Crystal  Symmetry  Case  Method  Remark  Computed band gap [eV]
ordered W0.5Mo0.5GeSi  No. 38  (010)-oriented surface, slab thickness = 6.9 Å  HSE06  -  0.0
Cd2InNaS4  No. 8  -  DD-r2SCANH  -  2.8
MoIr5Al4  P4/mmm  (101) surface, 11.4 Å film  HSE06  -  0.0
AlGe2InSr  No. 156  (11-20)-oriented surface, slab thickness = 6.5 Å  HSE12s  doubtful: the gap is so narrow that the bands may be crossed or inverted  0.1